compound, space group, functional, remark, highest Γ-point phonon frequency [cm-1]
Na2AsPS4, P1, r2SCAN meta-GGA, without LO-TO splitting, 511